At the r²SCAN level, Na4MoWO8 (F-43m) (remark: doubtful: it includes the strain energy of another functional's geometry) shows an energy of mixing from Na2MoO4 and Na2WO4 in the Fd-3m structure of 0.011 meV/atom.